## HgB2S4 [I-4]
HSE06, on the structure from r2SCAN+rVV10 results
HSE06 electronic dielectric constant: 6.60

## Li$_{2}$SrMgF$_{6}$ [P1]
HSE06, on the structure from HSE06 results
HSE06 electronic dielectric constant: 1.89